Calculated properties

According to r²SCAN, a neutral Au-on-Ga antisite (AuGa) in monoclinic Y₄AuGaO (space group P2₁/m, #11) (relative to the pure elements, supercell of 28 atoms) has a defect formation energy of -0.3 eV. According to r2SCAN+rVV10, a neutral O-site vacancy (VO) (1-fold site) in monoclinic C₂BiO₃ (space group C2/m, #12) (relative to the pure elements, supercell of 36 atoms) (remark: doubtful: it includes the strain energy of another functional's geometry) has a defect formation energy of 4.0 eV. According to PET-OMAD-S (machine-learned potential), a neutral N-site vacancy (VN) (site 3 of 3) in hexagonal TaW₄N₅ (space group P-6m2, #187) (relative to the pure elements, supercell of 40 atoms) has a defect formation energy of 0.5 eV. According to GGA-PBEsol, a neutral As-site vacancy (VAs) (3-fold site) in trigonal Sr₃Cu₄As₄ (space group P-3m1, #164) (relative to the pure elements, supercell of 33 atoms) has a defect formation energy of 3.5 eV. According to HSE, a neutral In-on-Al antisite (InAl) in trigonal InAlAsSb (space group P3m1, #156) (relative to the pure elements, supercell of 36 atoms) (remark: doubtful: it includes the strain energy of another functional's geometry) has a defect formation energy of 0.3 eV. According to GGA-PBEsol, a neutral As-site vacancy (VAs) in rhombohedral Hf₂AsP (space group R3m, #160) (relative to the pure elements, supercell of 52 atoms) has a defect formation energy of 3.8 eV. At the r²SCAN level, a neutral Ta-site vacancy (VTa) (site 1 of 2) in trigonal NaSr₂Ta₃O₉ (space group P-3m1, #164) (relative to the pure elements, supercell of 30 atoms) shows a defect formation energy of 5.4 eV. At the GGA-PBEsol level, neutral interstitial N (Nᵢ) in monoclinic In₆Al₂N₅P₃ (space group Cm, #8) (relative to the pure elements, supercell of 32 atoms) shows a defect formation energy of 2.3 eV. At the HSE level, a neutral As-site vacancy (VAs) (site 2 of 3) in trigonal In₈P₅As₃ (space group P3m1, #156) (relative to the pure elements, supercell of 48 atoms) (remark: doubtful: it includes the strain energy of another functional's geometry) shows a defect formation energy of 3.0 eV. According to r²SCAN, a neutral Pd-site vacancy (VPd) in orthorhombic RbKPdBr₄ (space group Pmmm, #47) (relative to the pure elements, supercell of 28 atoms) has a defect formation energy of 2.9 eV. At the r2SCAN+SOC level, a neutral Hf-on-Zr antisite in HfZr2TiSi8 (space group Amm2) (36-atom cell, from the pure elements) (remark: doubtful: it includes the strain energy of another functional's geometry) shows a defect formation energy of 0.3 eV. According to GGA-PBEsol, a neutral N-site vacancy (VN) (next to 3 Al, 2 Ga and 1 In) in monoclinic InGaAl₂N₄ (space group C2/m, #12) (relative to the pure elements, supercell of 32 atoms) has a defect formation energy of 3.3 eV. According to PET-MAD-S 1.6 (machine-learned potential), a neutral Al-on-Zn antisite (AlZn) in triclinic Mg₅Zn₄Al₄ (space group P-1, #2) (relative to the pure elements, supercell of 26 atoms) has a defect formation energy of 0.4 eV. At the HSE level, the neutral H interstitial (Hᵢ) in hexagonal CaYPd₆ (space group P-6m2, #187) (relative to the pure elements, supercell of 24 atoms) (remark: doubtful: it includes the strain energy of another functional's geometry) shows a defect formation energy of -0.6 eV. According to r²SCAN, a neutral As-site vacancy (VAs) in tetragonal CuCoAs (space group P4/nmm, #129) (relative to the pure elements, supercell of 24 atoms) has a defect formation energy of 2.2 eV. According to LDA, a neutral Co vacancy in Ta2Co2AlSb (space group I-42d) (24-atom cell, from the pure elements) (remark: doubtful: it includes the strain energy of another functional's geometry) has a defect formation energy of 3.8 eV.